Simulation summary

Ti5Si3 (space group P63/mcm), In on Ti's site, the lowest of the inequivalent sites, rich limits set by the pure elements or spontaneous vacancies, ignoring other compounds by RPBE on r²SCAN geometries (remark: not checked against measurements) → heat of solution of bulk indium at the Ti-rich limit 1.93 eV, heat of solution of bulk indium at the Si-rich limit 0.73 eV
monoclinic hafnium dioxide (space group P21/c), C_{O}-W_{Hf}, charge +1, spin 1/2, on the O site with 4 Hf at a mean 2.20 Å, about C1 symmetry, nucleus: O with 3 Hf at 2.03 to 2.14 Å, 2.9 Å from the atom with the most spin by r²SCAN on HSE06 geometries (remark: this charge is never the stable one; in a test radical the isotropic part was over 25% off the all-electron value) → ¹⁷O Fermi contact term -8.25 MHz, ¹⁷O dipolar hyperfine coupling T (A∥ = a_iso + 2T) -3.74 MHz
third transition state in the aqueous cleavage of the Si-Si bond of SiH2(NH2)-SiH3 (a cluster model of silicon-rich nitride) by HF2⁻, 3 further explicit waters, etchant at 1 mol/L, associative path; at this point: Si-Si breaks by ωB97M-V/SMD//B3LYP-D4 → WBI of the Si–Si bond to the leaving group 0.31, IAO net charge q(Si) of the central atom 1.32 e, net atomic charge of the leaving Si from IAO population analysis -0.20 e
amorphous oxide of In and Ga in the atomic ratio 1:2, In atom (neighbours O at 2.07, 2.15, 2.23 and 2.27 Å; nearest metal Ga at 3.15 Å; 5.0 Å from the defect) at an O vacancy holding one H (charge 0; as H on metal; the missing O was bonded to 3 Ga; nearest metals Ga at 1.6 Å, Ga at 2.2 Å, Ga at 2.6 Å, Ga at 2.8 Å and Ga at 3.1 Å) by HSE06 on r²SCAN geometries (remark: not checked against measurements; a learned potential made the glass; this method's Ga and In couplings were 30 to 70% too small in two measured radicals; the isotropic part lacks core polarization; this form is never the stable one in HSE06) → isotropic part of the ¹¹⁵In hyperfine tensor 1942 MHz, principal ¹¹⁵In hyperfine coupling constant of least magnitude 1886 MHz, intermediate-magnitude principal value of the ¹¹⁵In hyperfine tensor 1890 MHz, principal value of A(¹¹⁵In) with the largest magnitude 2050 MHz
fragmentation of adsorbed SiH3Cl into adsorbed SiH2Cl and one hydrogen adatom on the Si-terminated (112) face of tetragonal WSi2 with silicon predeposited at an areal density of 14.5 atoms/nm², lateral cell area: 1.24 nm² by rev-vdW-DF2 (remark: this method missed its lab check on clean surfaces' barriers; the surface itself rearranges; the layer rearranges into a lower form than its reference; an adsorbed state may be short-lived; the search may have missed a lower arrangement of the layer) → ETS − EIS, with the adsorbed reactant as initial state 0.32 eV
a free-standing (111) film of 5 cation layers cut from cubic (fluorite, Fm-3m) CeO2, with 3 × (O replaced by 2 F) on each face per 51 Å² cell by r²SCAN+rVV10 (remark: not checked against measurements) → mean Bader charge of the cations in cation layer 1, counted inward from the surface and averaged over the two faces 2.48 e, mean Bader charge of the cations in cation layer 2, counted inward from the surface and averaged over the two faces 2.39 e, mean Bader charge of the cations in cation layer 3, counted inward from the surface and averaged over the two faces 2.39 e
zinc-blende Ge0.5Si0.5, S_{Ge} defect, ordered structure, neutral charge state by PBEsol (partly with r²SCAN force constants) + T-matrix and Boltzmann transport (remark: the same calculation in r2SCAN missed its lab check; rough, as its electronic state depends on the k-points; the real, disordered material conducts heat much less well; the force constants are rough) → phonon thermal conductivity at 300 K and a defect density of 1 × 10¹⁷ cm⁻³ 106 W m-1 K-1, lattice thermal conductivity κL (300 K, 1e18 defects/cm³) 92.2 W m-1 K-1, kL (300 K, defect conc. 1e19 cm⁻³) 61.6 W m-1 K-1, lattice heat conductivity for 1 × 10²⁰ defects per cubic centimetre at 300 K 26.9 W m-1 K-1
the reaction H2O* → OH* + H* on Mo(110) precovered with 8.9 Cl per nm², 1.12 nm² cell by RPBE//rev-vdW-DF2 (remark: the layer rearranges into a higher form than its reference, and a lower one may exist; the barrier may be too high, as the path starts above the reactants' lowest state) → Ea of the reverse step, with the products adsorbed apart as the reference 1.65 eV
Ti(CH3CH(CH3)O)4 adsorbed on Si-terminated C54-TiSi2(111) precovered with 4.4 I per nm², lateral cell area: 1.82 nm² by optB88-vdW//rev-vdW-DF2 (remark: a rough estimate, and no saddle; the path's top lies elsewhere) → ΔE_pen of the molecule through the layer, relative to the free gas-phase molecule 0.72 eV
adsorbed SiH3Cl → adsorbed SiH3 + adsorbed Cl on Ni/Si-terminated NiSi(111) bearing 1.9 acac ligands per nm², 1.54 nm² cell, acac: acetylacetonate by rev-vdW-DF2 (remark: getting through the layer probably has a higher barrier) → Si–Cl distance in the transition state, breaking bond 2.36 Å, rigid-slab imaginary frequency at the first-order saddle point, given as a positive number 52 cm-1, q_ads(TS), net Bader charge -0.28 e, ZPVE correction to the forward barrier height -0.05 eV
β-trisilicon tetranitride (space group P63/m), Al_{Si}-O_{N}, 3-fold Si-coordinated N site, mean distance 1.73 Å, total magnetic moment 1 μB for q = -1 and 0 μB for q = -2 by DFT (r2SCAN) (remark: one charge is never the lowest (negative U); the pair isn't bound at some charges; such energies were too low in their lab check) → Eem for electron capture at q = -1 (vertical, if radiative) 0.11 eV, Franck-Condon photoionization energy for electron release from charge -2 2.62 eV, vertical emission energy for radiative hole capture at charge state -2 2.36 eV, vertical valence-band-to-defect transition energy, initial charge -1 4.88 eV
In vacancy near the interface of In0.5Ga0.5As strained in-plane to the InP(001) lattice, 3.7 Å into the InP from interface 1, at a site bonded to 4 P, Fermi level at the VBM of In0.5Ga0.5As, against tetragonal In by HISS (remark: one site in one model; the defect moves or rebonds away from this site; not converged with the cell's size; a hybrid's energy for a metal is a doubtful reference; not checked against measurements) → formation energy of the defect with charge q = -1 5.43 eV